Calculated properties

Task: estimate the r2SCAN result for Cs2NaSbF6 (space group R-3m).
Answer: calculated least direct gap with spin-orbit coupling 4.27 eV